First-principles data

ωB97M-V//ωB97X-D3(BJ) run on gas-phase dissociative electron attachment e⁻ + InMe2(NHMe) → InMe2 + NHMe⁻ (remark: not checked against measurements) finished: thermodynamic energy threshold E_thr at 0 K = 2.56 eV
HSE06-D3(BJ)//r2SCAN+rVV10 run on (111) surface of CaF2, reaction CaCl* + F* + HCl(g) → CaCl2* + HF(g) at a top Ca atom (originally bonded to 7 F), 1.52 nm² slab cell (remark: not checked against measurements) finished: ΔE_uptake of the ligand = -0.24 eV
GGA-PBEsol run on layered hexagonal (held flat) AlN with Y on 16.7% of the cation sites, stress-free, one quasi-random Al40Y8N48 cell (remark: not checked against measurements) finished: E − E_wz = 191.0 meV per formula unit
transition-state theory on optB88-vdW//r2SCAN+rVV10 run on Mo(110) (clean surface), reaction [CH2O]* + Mo(NtBu)2(NMe2)2 → NMe2* + [CH2O]Mo(NtBu)2(NMe2)* (Mo(NtBu)2(NMe2)2 = bis(tert-butylimido)bis(dimethylamido)molybdenum) at a full inhibitor layer of trimethoxy(propyl)silane (bound by Si(nPr)(OMe)3 → SiC5H13O2* + CH2O* + ½ H2; 2.0 per nm²), less one molecule per cell,, cell footprint 1.54 nm², gas pressure set to 10 Pa (remark: not checked against measurements; the product can fall back, so it assumes a further step that takes 1 s; with estimated vibrations) finished: log10 of net reaction events per site per second at 150 °C, disregarding competing reactions = -4.0, log10 of net reaction events per site per second at 250 °C, disregarding competing reactions = -6.3, log10 of net reaction events per site per second at 350 °C, disregarding competing reactions = -8.4
HSE run on T2-molybdenum borosilicide, at the r2SCAN equilibrium geometry finished: ρλ along the a axis at constant λ = 11.6 ×10⁻¹⁶ Ω m², product of bulk resistivity and electron mean free path for current along c, with constant mean free path = 8.55 ×10⁻¹⁶ Ω m², ρ×λ figure of merit (constant mean free path, from the isotropic average of the conductivity tensor) = 10.4 ×10⁻¹⁶ Ω m²
spin-polarized r2SCAN+rVV10 on geometries relaxed without spin run on a shorted capacitor of polar (Pca21) Hf0.5Zr0.5O2 (001) between Ti-ended TiN(111) electrodes, 6 cation planes thick, ordered alloy, rock-salt TiN strained to fit the film, abrupt single-domain model, polarization counted from cubic fluorite (remark: the same calculation in r2SCAN+rVV10 missed its lab check; the film is so thin that its interfaces distort its middle; includes any change in the interface's bonding) finished: n-type Schottky barrier for P away from the electrode relative to P toward it = 0.31 eV
r²SCAN run on low-density a-InGaZnO4 model with ρ = 5.24 g·cm⁻³, Ga atom (bonded to 4 O; 3.63 Å from the defect) at interstitial H (charge -1; as H on metal; nearest metals Ga at 1.6 Å, Zn at 3.1 Å, Zn at 3.2 Å, Ga at 3.2 Å and Zn at 3.3 Å) (remark: such values missed their lab check; a learned potential made the glass; usually not the lowest form at this charge) finished: quadrupole interaction constant C_Q of the ⁷¹Ga nucleus = 17.9 MHz, EFG asymmetry parameter η = 0.50
ωB97X-D3(BJ) run on gas-phase reaction Al(CH3CH(CH3)O)(CH3)2 + Si(O)(OSiH3)2 → Al(OSi(CH3)(OSiH3)2)(CH3CH(CH3)O)(CH3), second reactant: a molecular model of a silanone, which is an Si=O; surface modeled: silica finished: length of the reacting Al–C bond in the first reactant = 1.95 Å, Al-C Mayer BO (reacting bond, reactant 1) = 1.08, atomic charge of Al in the first reactant from Hirshfeld population analysis = 0.61 e
ωB97M-V//ωB97X-D3(BJ) run on EI fragmentation CoBr(CO) + e⁻ → [CO]⁺ + CoBr + 2e⁻ (gas phase) (remark: not checked against measurements; the double hybrid and the other functionals disagree) finished: thermodynamic energy threshold E_thr at 0 K = 15.74 eV
LAK + Boltzmann transport run on CsCl-type IrAl(110) with an ordered adlayer of one O atom per primitive surface cell, primitive surface mesh (remark: the same calculation in r2SCAN missed its lab check on pure metals; the layer's order was imposed; the layer has no moiré or disorder to scatter from) finished: drift-momentum loss fraction 1 − p on electron scattering (specular = 0) = 0.399, dρ/d(1/t) per surface in the thick-film limit, averaged over transport directions = 19.46 μΩ cm nm, dρ/d(1/t) per surface in the thick-film limit, J ∥ [001] = 1.10 μΩ cm nm, dρ/d(1/t) per surface in the thick-film limit, J ∥ [1-10] = 37.61 μΩ cm nm
PBEsol on rescaled r2SCAN geometries run on cubic tungsten (W) (Im-3m), freestanding 0.67 nm (110) film, 3 atomic planes, ordered array of 7 F adatoms per nm² on the upper surface, at 300 K, current flow in the [1-1-1] direction (remark: not checked against measurements) finished: Sharvin conductance per unit width with E_F shifted by -0.2 eV = 10.4 G₀/nm, Sharvin conductance per unit width with E_F shifted by -0.1 eV = 9.12 G₀/nm, Sharvin conductance per unit width with E_F shifted by +0.1 eV = 8.39 G₀/nm, Sharvin conductance per unit width with E_F shifted by +0.2 eV = 9.32 G₀/nm
ωB97M-V/SMD//B3LYP-D4 with no outer waters run on [Cr(HPO4)(H2O)5]+ in water, octahedral, quartet, ligand bound by 1 phosphoryl O, protonated at phosphoryl O; ligand, in any protonation state: phosphate finished: Wiberg bond order from Cr to the ligand's phosphoryl O = 0.56, min. Cr–O(aqua) Wiberg bond order (WBO) = 0.29, highest Wiberg bond index (WBI) between Cr and a coordinated water molecule = 0.38
r2SCAN+rVV10 run on a free-standing (-111) film of 6 cation layers cut from monoclinic (P21/c) HfO2, bare, doped with 1 Si for Hf per 44 Å² cell, dopants in the outermost cation layer (remark: not checked against measurements) finished: mean Si ECoN = 4.0, mean distance from Si to its bonded neighbours = 1.643 Å, mean Bader charge q_B of silicon = 3.19 e, bond-vector change averaged over bonds far from the dopants = 0.01 Å
transition-state theory on rev-vdW-DF2//r2SCAN+rVV10 run on OH-terminated amorphous SiO2 (4.1 OH nm⁻²), reaction O-H* + Ir(acac)3 → O-Ir(acac)2* + Hacac (Ir(acac)3 = tris(acetylacetonato)iridium) at a full inhibitor layer of (dimethylamino)trimethylsilane (bound by SiMe3(NMe2) + H* → SiC3H9* + C2H7N; 2.8 per nm²), cell footprint 1.45 nm², gas pressure set to 10 Pa (remark: not checked against measurements; crowded by its periodic images; from a constrained structure, not a true saddle; one patch of a glass that a learned potential made; the final products' energy is unknown; the slab has a lower form; with estimated vibrations) finished: log10 of net reaction events per site per second at 150 °C, disregarding competing reactions = -55.8, log10 of net reaction events per site per second at 250 °C, disregarding competing reactions = -46.0, log10 of net reaction events per site per second at 350 °C, disregarding competing reactions = -39.3
LAK ΔSCF on r2SCAN geometries run on amorphous In-Ga-O with In:Ga = 2:1, In atom (with a share of the trapped electrons; neighbours O at 2.10, 2.18 and 2.40 Å; H at 2.11 Å; nearest metal In at 2.82 Å; 1.4 Å from the defect) at an O vacancy holding one H (charge -1; as H on metal; the missing O was bonded to 2 In and 1 Ga; nearest metals In at 1.4 Å, In at 1.9 Å, Ga at 2.2 Å, In at 3.4 Å and In at 3.4 Å) (remark: not checked against measurements; a learned potential made the glass; metals trap two of the electrons, and in HSE06 such forms are almost never as stable as charge +1; without the cell's charged background, about 0.2 eV higher per unit of positive charge) finished: XPS chemical shift ΔE_b of the In 3d level relative to its mean in the defect-free film = -0.18 eV
GGA-PBEsol run on wurtzite ZnO doped with 8.33% Ca on the cation sites, (0001) film, -1% biaxial strain, one Zn44Ca4O48 SQS (remark: not checked against measurements) finished: longitudinal acoustic velocity along c (open circuit) = 6.34 km s⁻¹
GGA-PBEsol run on 3-atom W cluster on β-Si3N4(0001) with 6.0 Si-H and 6.0 NH per nm², lowest-energy isomer located, incl. any surface reaction (remark: the same calculation in r2SCAN+rVV10 missed its lab check; it reacts with the surface, and a lower structure may well be missing) finished: E_b = [n E_adatom/slab − E_cluster/slab − (n − 1) E_slab]/n = 2.07 eV, formation energy per atom relative to the bulk metal = 3.16 eV, E_b/n relative to isolated gas-phase atoms (positive = bound) = 5.98 eV
GGA-PBEsol run on Si at the Al/TiN coincidence phase boundary with (111) planes facing each other and Ti-terminated TiN, one impurity atom per 0.90 nm², near-coincidence match of 13:12 surface cells, in-plane rotation 16.1°, misfit accommodated by straining TiN -1.7% and -1.7% (remark: the same calculation in r2SCAN missed its lab check; an idealized interface, with no sites tried inside the TiN; the fracture surfaces are metastable; the conductor would break within itself first) finished: change in Griffith work of interfacial separation per solute atom (Rice-Wang, negative if embrittling), solute on the TiN fracture surface = -0.27 eV
r2SCAN+rVV10 run on unsupported (011) nanosheet comprising 8 cationic layers of orthorhombic Pca21-ZrO2, polar axis along c, 1 HCl adsorbed on each surface per 38 Å² cell (remark: not checked against measurements; it may have no barrier to the lower form; only metastable) finished: ⟨d_bond⟩ in cation layer 7 from the P+ face = 2.135 Å, ⟨d_bond⟩ in cation layer 8 from the P+ face = 2.149 Å
r2SCAN-D4/SMD//B3LYP-D4 run on aqueous reaction HF + Si(OH)3(OSi(OH)2(OSi(OH)3)) → Si(OH)4 + Si(OH)3(OSiF(OH)2), pure water as a continuum only, non-dissociated solutes at 1 mol/L (remark: checked against only a few measurements; the continuum hydrates HF too weakly) finished: ΔG of reaction (25 °C) = -30.4 kJ mol⁻¹
r2SCAN ΔSCF on r2SCAN+rVV10 geometries run on bare CoSi2(111), ending in a Si-Co-Si trilayer, surface Co atom (bonded to 7 Si, and to Cl of the adsorbate; 0.5 Å below the adsorbate-free surface's top heavy atom) beside reacted GeCl4 (split into Cl3Ge (on Co and Si) and Cl (on Co and Si)), coverage 0.91 per nm² (remark: its lab check passed, but had no case like this; its calibration, in a metal, may not carry over; other products may be lower) finished: Co 2p3/2 binding energy (referenced to the Fermi level, calibrated to one measured line) = 778.31 eV
harmonic transition-state theory on optB88-vdW//rev-vdW-DF2 run on the reaction Al(C2H5)2* + TiCl4* → Al(C2H5)2Cl* + TiCl3* on Al-terminated Al3Ti(110) (remark: the same calculation in rev-vdW-DF2 missed its lab check on barriers) finished: log10 of the site-normalized forward rate constant in s⁻¹ at unit coverages, 200 °C = 7.4, log10 of the site-normalized forward rate constant in s⁻¹ at unit coverages, 300 °C = 8.4, log10 of the site-normalized forward rate constant in s⁻¹ at unit coverages, 400 °C = 9.0, log10 of the reverse rate coefficient in s⁻¹ per surface site at 300 °C, for unit coverages of the reacting species = 10.9
RPBE//r2SCAN+rVV10 run on bare (101) face of anatase-phase TiO2, reaction MoO2Cl* → MoO2* + Cl* (further dissociation; following MoO2Cl2 → MoO2Cl* + Cl*; the grafted Mo is bonded to two O of the surface), in-plane supercell area 1.16 nm² (remark: not checked against measurements) finished: Δ_rE = 0.32 eV, ΔE_r to the product at the lowest-energy site found = 0.07 eV
r²SCAN run on interstitial hydrogen in amorphous indium gallium oxide (In:Ga = 1:1), charge -1, hydroxyl O bonded to Ga at 1.91 and 2.03 Å and In at 2.63 Å, next O at 1.7 Å from H (remark: a learned potential made the glass; this method's wavenumbers just missed their lab check) finished: ω(O-H), harmonic stretch = 3292 cm^-1, r(O–H) = 0.985 Å, H Bader charge = 0.61 e